ZrTiGe2O8 (I-4) was studied in HSE, where its θD from the mean sound velocity equals 578.4 K.

Neutral V_In in BaAuIn2Ge (I4mm, no. 107) (25-atom cell) was studied in GGA-PBEsol, where its density of electronic states g(E) within roughly 0.4 eV on either side of the Fermi level equals 0.357 states/eV per atom.

Zr3SiN (Cmcm) was studied in GGA-PBEsol, where its formation energy from the elements equals -1.3 eV per atom.

Within GGA-PBEsol, ScMo2Al4 (I4/mmm, no. 139) is found to have a density of electronic states g(E) within roughly 0.2 eV on either side of the Fermi level of 0.501 states/eV per atom, a G_Hill of 90.98 GPa, an E_VRH of 225.4 GPa, an elastic constant C11 of 247.4 GPa, an elastic constant C12 of 107.8 GPa and an elastic constant C13 of 68.04 GPa.

Within LDA, Pb_Cu in stannite-type Cu2ZnGeTe4 (1 in 8) (remark: doubtful: it includes the strain energy of another functional's geometry) is found to have a substitution energy E_sub of 1.4 eV.

Within HSE, the (100) face of Ruddlesden-Popper Rb3Cd2Cl7 (7.8 Å film) is found to have an electron affinity (EA) of 2.9 eV.

Within GGA-PBEsol, Hf4Zr8Ag3Au (I4/mmm, no. 139) is found to have a volume per atom of 21 Å³/atom.

Within HSE, Cd_Si in dihafnium silicide (I4/mcm, no. 140) (12.5% Cd) is found to have a density of electronic states g(E) within roughly 0.4 eV on either side of the Fermi level of 0.411 states/eV per atom.

Ni substituting for Mn in CaMn4Al8 (I4/mmm) (12.5% Ni) was studied in r²SCAN (remark: doubtful), where its relative change in mean atomic volume equals 8.310 %.

Within r²SCAN, rock-salt gallium phosphide is found to have a density of electronic states g(E) within roughly 0.2 eV on either side of the Fermi level of 0.512 states/eV per atom and a mean Fermi velocity ⟨vF⟩ of 8.159 10⁵ m/s.

Au2Ag2SnBi (I4mm) was studied in GGA-PBEsol, where its density of electronic states g(E) within roughly 0.4 eV on either side of the Fermi level equals 0.332 states/eV per atom.

The (100) face of KPdH (Cmcm, no. 63) (5.4 Å film) was studied in LDA, where its ionization potential equals 3.2 eV.